DFT (r2SCAN) predicts that Hf3Co2NiGa3 (P-62m) has a 11 component of the elastic stiffness tensor in Voigt notation of 267 GPa, a 12 component of the elastic stiffness tensor in Voigt notation of 85.5 GPa, a 13 component of the elastic stiffness tensor in Voigt notation of 134 GPa, a 33 component of the elastic stiffness tensor in Voigt notation of 203 GPa and a 44 component of the elastic stiffness tensor in Voigt notation of 117 GPa. hybrid DFT (HSE06) gives CaFe4(PO4)4 (P1) a calculated E_g (direct) of 1.84 eV. DFT (r2SCAN) gives perovskite LiNiH3 a nickel 3d occupation number per atom of 8.9, a DOS-weighted average of E − E_F over occupied Ni 3d states of -2.60 eV, a hydrogen 1s occupation number per atom of 1.3 and a DOS-weighted average of E − E_F over occupied H 1s states of -6.02 eV. DFT (r2SCAN) predicts that Ba2AuSi3 (Fddd) has a g(E_F) of 0.15 per eV per atom. DFT (r2SCAN) predicts that TmMn2 (P63/mmc) has an imaginary dielectric function ε_2 (interband only) at 3 eV of 11 and an imaginary dielectric function ε_2 (interband only) at 5 eV of 6.1. r2SCAN+U predicts that Zn3MnFe8O16 (P-4m2) has a ΔH_f of -1.74 eV per atom. DFT (r2SCAN) gives MgTi2Pt2 (P4/mbm) a titanium 3d occupation number per atom of 2.9, a DOS-weighted average of E − E_F over occupied Ti 3d states of -2.26 eV, a platinum 5d occupation number per atom of 8.9 and a DOS-weighted average of E − E_F over occupied Pt 5d states of -4.21 eV. DFT (r2SCAN) gives MgGe(SO4)3 (R3c) an oxygen 2p occupation number per atom of 4.9 and a DOS-weighted average of E − E_VBM over occupied O 2p states of -3.03 eV.